crystal, space group, system, functional, remark, result
ZnS, F-43m, "H migration by the interstitial mechanism, zinc-blende, charge -1", DFT (r2SCAN), -, 3D migration barrier 1.11 eV
IrS₂, "Pnma, No. 62", "phosphorus at the sulfur position, 4c position, (x, y, z) = (0.26, 0.25, 0.68), growth chemical potentials minimizing the defect's E_form", r2SCAN with HSE06 band edges, -, formation energy ΔEf with the Fermi level at the center of the bandgap 0.44 eV
Bi₃Ca₅O, "I4/mcm, No. 140", "(0 0 1) face, CaBi₂ termination above 2 Ca", r2SCAN+rVV10, -, electron work function 4.59 eV
Cu2O, Pn-3m, Zn on Cu's site next to interstitial H, hybrid DFT (HSE06), -, net magnetic moment of the defect with charge +2 0 μB; net magnetic moment of the defect with charge +1 1 μB; net magnetic moment of the defect with charge 0 0 μB; net magnetic moment of the defect with charge -1 1 μB
Ca₂Ge₇O₁₆, "P4̄b2, No. 117", "(1 1 0) face, 4 O termination above 2 Ge, from the bulk band edges", DFT (r2SCAN), -, ionisation energy 8.29 eV
Cu₂AgPS₄, "I4̄2m, No. 121", zinc at the copper position, hybrid DFT (HSE06), -, transition level ε(−/+) measured from the VBM 1.96 eV; transition level ε(−/+) measured down from the CBM 0.57 eV
BaMgGe, P4/nmm, "neutral Ba vacancy, Ba-rich", DFT (r2SCAN), -, ΔEf without atomic relaxation 2.77 eV
tetragonal TiBaO₃, -, barium vacancy, hybrid DFT (HSE06), "By its imaginary polar vibration the perfect crystal would distort at 0 K, and these numbers are for the undistorted form", transition level ε(+/2+) measured from the VBM 0.53 eV; transition level ε(+/2+) measured down from the CBM 2.83 eV
Zr₂ON₂, "P1, No. 1", "nitrogen interstitial, at the chemical potential limit most favorable to the defect", r2SCAN with HSE06 band edges, further charges may be stable, formation energy ΔEf with the Fermi level at the center of the bandgap 3.51 eV
pyrochlore Sc₂Si₂O₇, -, "silicon interstitial, at the chemical potential limit most favorable to the defect", r2SCAN with HSE06 band edges, further charges may be stable, formation energy ΔEf with the Fermi level at the center of the bandgap 3.35 eV
CsV₃O₁₂Se₂, "P6₃, No. 173", "(101̄0) face, O termination above half a layer of O, half a layer of O and CsVSe, from the bulk band edges", DFT (r2SCAN), -, CBM depth below vacuum 5.10 eV
huntite-type NdGa₃B₄O₁₂, -, "gallium antisite on the neodymium site, at the chemical potential limit most favorable to the defect", r2SCAN with HSE06 band edges, further charges may be stable, defect formation energy of the 0 charge state for EF at the valence band edge 1.38 eV; defect formation energy of the -1 charge state for EF at the valence band edge 5.88 eV; defect formation energy of the -2 charge state for EF at the valence band edge 10.26 eV
Rb₂Se₂, "P6̄2m, No. 189", "phosphorus at the selenium position, Wyckoff position 2e at (0, 0, 0.3)", DD-RSH-CAM, -, transition level ε(0/+) measured from the VBM 1.42 eV; transition level ε(0/+) measured down from the CBM 1.80 eV; transition level ε(−/0) measured from the VBM 2.54 eV; transition level ε(−/0) measured down from the CBM 0.69 eV
Cd₄MgS₅, "R3m, No. 160", "thulium at the cadmium position, 3a site (0, 0, 0.8), most favorable growth conditions for the defect", r2SCAN+rVV10 with HSE06 band edges, -, formation energy ΔEf with the Fermi level at the center of the bandgap 0.41 eV
La5Ni2Al3, Cmcm, "(110) surface, ending in La over La2Al", DFT (r2SCAN), -, electron work function 2.54 eV
Lu2O2(O2), C2/m, "interstitial H, in equilibrium with the phases into which the crystal would decompose", r2SCAN with HSE06 band edges, -, formation energy ΔEf with the Fermi level at the center of the bandgap 1.55 eV